{"formula": "dissociative electron attachment to gas-phase WO2H2 yielding W(O)H2⁻ + O", "xc": "PBE0-D3(BJ)//ωB97X-D3(BJ)", "remark": "not checked against measurements; a ground state's spin is unsure", "thermodynamic threshold (T = 0 K) [eV]": 6.08}